Computed values

crystal, space group, case, theory, remark, result
Ga3AlN4, "P-43m, No. 215", N interstitial, r²SCAN with HSE06 band edges, further charges may be stable, (+3/+2) triple donor level above the valence band 0.05 eV; (+3/+2) triple donor level below the conduction band 3.58 eV; (+2/+1) double donor level above the valence band 0.58 eV
Mg2HfO4, C2/m, Nb on Hf's site, r²SCAN with HSE06 band edges, -, (+1/0) donor level above the valence band 3.74 eV; (+1/0) donor level below the conduction band 1.75 eV; (0/-1) acceptor level below the conduction band 0.43 eV
arsenopyrite-type RuSbTe, P21/c, interstitial H, HSE06, -, (+1/0) donor level above the valence band 0.72 eV; (+1/0) donor level below the conduction band 0.34 eV
BaTa2O6, "P-31m, No. 162", O interstitial, r²SCAN with HSE06 band edges, further charges may be stable, (0/-2) transition level above the valence band 2.73 eV; (0/-2) transition level below the conduction band 3.20 eV
chalcopyrite BeSnAs2, -, missing Be atom, HSE06, -, (-1/-2) double acceptor level above the valence band 0.53 eV; (-1/-2) double acceptor level below the conduction band 0.81 eV
Ge, -, substitutional Y atom, HSE06, further charges may be stable, (+1/-1) transition level above the valence band 0.03 eV; (+1/-1) transition level below the conduction band 0.73 eV
rhombohedral perovskite LaAlO3, -, complex of a missing O atom and N at the O position, PBE0, -, (+3/+2) triple donor level above the valence band 1.61 eV; (+2/+1) double donor level above the valence band 2.14 eV; (+1/0) donor level above the valence band 4.13 eV; (0/-1) acceptor level above the valence band 4.49 eV
double perovskite Ba2YSbO6, -, K at the Ba position, DD-RSH-CAM, further charges may be stable, (+1/0) donor level above the valence band 1.31 eV; (+1/0) donor level below the conduction band 5.84 eV
cubic Sc2O3, "Ia-3, No. 206", Fe interstitial, HSE06, further charges may be stable; this method failed its lab check on such levels, (+4/+3) transition level above the valence band 0.26 eV; (+3/+2) triple donor level above the valence band 1.50 eV; (+2/+1) double donor level above the valence band 3.01 eV; (+2/+1) double donor level below the conduction band 2.70 eV
Hg2GeO4, "Fddd, No. 70", Sb at the Ge position, r²SCAN+rVV10 with HSE06 band edges, -, (+1/0) donor level above the valence band 2.24 eV; (+1/0) donor level below the conduction band 0.04 eV
A-type La2O3, -, Ir at the La position, r²SCAN with HSE06 band edges, -, (+3/+2) triple donor level above the valence band 1.58 eV; (+3/+2) triple donor level below the conduction band 3.71 eV; (+2/0) transition level above the valence band 2.02 eV; (+2/0) transition level below the conduction band 3.27 eV; (0/-1) acceptor level above the valence band 2.75 eV; (0/-1) acceptor level below the conduction band 2.54 eV
BaYCuTe2Se, Cmcm, Fe on Cu's site, HSE06, -, (+1/0) donor level above the valence band 0.87 eV; (+1/0) donor level below the conduction band 0.40 eV
zinc-blende GaAs, F-43m, interstitial Ta, HSE06, -, (+2/+1) double donor level above the valence band 0.89 eV; (+2/+1) double donor level below the conduction band 0.46 eV; (+1/0) donor level above the valence band 1.27 eV; (+1/0) donor level below the conduction band 0.08 eV
Li2HfO3, "C2/c, No. 15", Mn at the Hf position, r²SCAN with HSE06 band edges, further charges may be stable, (0/-1) acceptor level above the valence band 3.28 eV; (0/-1) acceptor level below the conduction band 2.74 eV
β-HfMo2O8, "C2/c, No. 15", Al at the Hf position, r²SCAN with HSE06 band edges, -, (+3/+2) triple donor level above the valence band 0.26 eV
Mg2P2Se6, R-3, Sb on Se's site, r²SCAN+rVV10 with HSE06 band edges, -, (+1/0) donor level above the valence band 0.84 eV
As2TeSe2, C2/m, "Se vacancy, site 4i at 0.14 0 0.97", HSE06, further charges may be stable, (+2/0) transition level above the valence band 0.57 eV; (+2/0) transition level below the conduction band 0.43 eV
sperrylite (PtAs2), -, missing As atom, DD-RSH-CAM, -, (0/-1) acceptor level above the valence band 0.25 eV; (0/-1) acceptor level below the conduction band 0.13 eV
La3InO6, Cmc21, Ni on In's site, r²SCAN with HSE06 band edges, -, (+3/+2) triple donor level above the valence band 0.04 eV; (+3/+2) triple donor level below the conduction band 4.24 eV
ZnZrNb2O8, P2, Zr vacancy, HSE06, -, (+2/0) transition level above the valence band 0.78 eV; (+2/0) transition level below the conduction band 4.08 eV
BiSiSe3, "R-3, No. 148", I at the Se position, DD-RSH-CAM, -, (+1/-1) transition level above the valence band 1.06 eV; (+1/-1) transition level below the conduction band 0.34 eV
C7H7NO6Sr, "P-1, No. 2", missing N atom, HSE06, -, (+1/0) donor level above the valence band 0.59 eV
Ca3In2As4, "Pnnm, No. 58", "In on the As site, Wyckoff position 4g (0.23, 0.83, 0)", DD-RSH-CAM, further charges may be stable, (0/-1) acceptor level above the valence band 0.61 eV; (0/-1) acceptor level below the conduction band 0.34 eV
scheelite LuNbO4, "I41/a, No. 88", Nb interstitial, r²SCAN with HSE06 band edges, further charges may be stable, (+5/+4) transition level above the valence band 3.14 eV; (+5/+4) transition level below the conduction band 2.21 eV; (+4/+2) transition level above the valence band 3.25 eV; (+4/+2) transition level below the conduction band 2.10 eV; (+2/+1) double donor level above the valence band 3.48 eV; (+2/+1) double donor level below the conduction band 1.87 eV
Si2ON2, "Cmc21, No. 36", Si on the N site, r²SCAN with HSE06 band edges, further charges may be stable, (+3/+2) triple donor level above the valence band 1.11 eV; (+3/+2) triple donor level below the conduction band 5.50 eV; (+2/+1) double donor level above the valence band 1.13 eV; (+2/+1) double donor level below the conduction band 5.48 eV
Sr2SnO4, "Cmce, No. 64", O interstitial, r²SCAN with HSE06 band edges, further charges may be stable, (+2/+1) double donor level above the valence band 0.01 eV; (+2/+1) double donor level below the conduction band 4.59 eV
1T-PtS2, "P-3m1, No. 164", Cl at the S position, HSE06, further charges may be stable, (+1/0) donor level above the valence band 0.74 eV; (+1/0) donor level below the conduction band 0.48 eV
BaSi4O9, P321, interstitial Ba, r²SCAN with HSE06 band edges, further charges may be stable, (+2/+1) double donor level above the valence band 4.83 eV; (+2/+1) double donor level below the conduction band 1.62 eV; (+1/0) donor level below the conduction band 0.25 eV
MgB2C2, "Cmce, No. 64", "Al at the Mg position, Wyckoff position 8d at (0.15, 0, 0)", HSE06, -, (+1/0) donor level above the valence band 1.84 eV
chalcopyrite CdSiAs2, -, Si interstitial, HSE06, -, (+2/+1) double donor level above the valence band 0.48 eV; (+2/+1) double donor level below the conduction band 0.95 eV; (+1/0) donor level above the valence band 0.71 eV; (+1/0) donor level below the conduction band 0.71 eV
In2AlAs3, I-4m2, "As vacancy, site 2c at 0 0.5 0.25", DD-RSH-CAM, further charges may be stable, (+1/-1) transition level above the valence band 0.75 eV; (+1/-1) transition level below the conduction band 0.50 eV
Be2SnSiAs4, "I-4, No. 82", Eu at the Sn position, HSE06, -, (+1/0) donor level above the valence band 0.07 eV; (+1/0) donor level below the conduction band 1.24 eV; (0/-1) acceptor level above the valence band 0.35 eV; (0/-1) acceptor level below the conduction band 0.97 eV; (-1/-2) double acceptor level above the valence band 0.92 eV; (-1/-2) double acceptor level below the conduction band 0.40 eV